{"compound": "As2Te2Se", "space_group": "Immm", "method": "HISS", "volume [Å³ per atom]": 25.8}
{"compound": "Bi2OSr4", "space_group": "I4/mmm", "method": "AM05", "volume [Å³ per atom]": 31.2}
{"compound": "MgCd2S2Se", "space_group": "I-4m2", "system": "on the lattice of MgZn2S2Se", "method": "PBEsol", "average nearest-neighbor distance [Å]": 2.375, "Cd-site bond length averaged over the 4 nearest neighbours [Å]": 2.452}
{"compound": "F6NaScSr", "space_group": "P312", "method": "r²SCAN", "remark": "doubtful", "electron band mass [m0]": 1.75}
{"compound": "Al3AsInSb3", "space_group": "R3m", "system": "cell parameters taken from InAl3PSb3", "method": "LDA", "calculated energy gap [eV]": 0.50}
{"compound": "CdMg5O6", "space_group": "P4/mmm", "method": "MACE-MPA-0 (machine-learned potential)", "ΔH_f [eV/atom]": -2.49}
{"compound": "LiGaSn2O6", "space_group": "R3", "method": "PBEsol", "ΔH_f [eV/atom]": -1.84}
{"compound": "Bi2AsN", "space_group": "P4/mmm", "method": "WC", "N(E) within ~0.2 eV of E_F [states/eV per atom]": 0.229}
{"compound": "CSiSn", "space_group": "Imm2", "system": "biaxial ε_∥ = -1.2%, (001) plane", "method": "CHGNet 0.3.0 (machine-learned potential)", "remark": "without LO-TO splitting", "highest-frequency Γ mode without LO–TO splitting [cm^-1]": 692}
{"compound": "Al4Ru5Ta", "space_group": "P4/mmm", "method": "r²SCAN", "unit cell dimension a [Å]": 3.042, "c [Å]": 14.95, "ρ_calc [g/cc]": 9.530, "average nearest-neighbor distance [Å]": 2.602}
{"compound": "Fe4Al3", "space_group": "I4/mmm", "method": "v2-sregTM", "net magnetization [μ_B/atom]": 1.24}
{"compound": "gamma-tellurium(IV) oxide", "system": "+1.5% shear, axes [010] and [001]", "measured": "unstrained TeO2 (amorphous): optical gap 3.79 eV (bulk glass)", "method": "LDA", "remark": "doubtful: it relaxed to a cell whose proportions differ from the given one's by over 8%", "calculated energy gap [eV]": 2.87}
{"compound": "Ba2In2O5", "space_group": "P21/c", "system": "on the lattice of Ba2Bi2O5", "method": "PBEsol", "lowest optical phonon frequency at Γ (imaginary shown as negative) [cm^-1]": -73.77}
{"compound": "NaScSe2", "space_group": "R3m", "method": "r²SCAN", "static relative permittivity": 15.5}
{"compound": "AuKSe2Zn", "space_group": "Cmme", "method": "PBEsol", "calculated energy gap [eV]": 1.05}
{"compound": "Cs3CdH5", "space_group": "I4/mcm", "method": "r²SCAN", "remark": "without LO-TO splitting", "highest-frequency Γ mode without LO–TO splitting [cm^-1]": 1395}
{"compound": "In4Pd3Pt5", "space_group": "P-1", "method": "r²SCAN", "ΔH_f [eV/atom]": -0.53}
{"compound": "Co4GeMn3", "space_group": "I4/mmm", "method": "r²SCAN", "remark": "without LO-TO splitting", "highest-frequency Γ mode without LO–TO splitting [cm^-1]": 308}
{"compound": "Hf3S3Se2Te", "space_group": "P3m1", "method": "r2SCAN+rVV10", "ΔH_f [eV/atom]": -1.60}
{"compound": "N3PSr4", "space_group": "Cm", "method": "r²SCAN", "nearest-neighbor distance averaged over N atoms [Å]": 1.684, "nearest-neighbor distance averaged over P atoms [Å]": 2.921}
{"compound": "Ag3HfTi2", "space_group": "P4/mmm", "system": "cell parameters taken from HfTi2Zn3", "method": "HSE06", "calculated energy gap [eV]": 0.00}
{"compound": "CaAlF6", "space_group": "Fm-3m", "system": "+1.5% uniaxial strain along [111]", "method": "LDA", "volume [Å³ per atom]": 15.6}
{"compound": "Al3In2Sb5", "space_group": "R3m", "method": "PET-MAD-S 1.6 (machine-learned potential)", "volume [Å³ per atom]": 31.6}
{"compound": "NbSnTi2", "space_group": "Fm-3m", "method": "r²SCAN", "ρ_calc [g/cc]": 7.185, "average nearest-neighbor distance [Å]": 2.847, "unit cell dimension a [Å]": 6.574, "Sn-site bond length averaged over the 8 nearest neighbours [Å]": 2.847}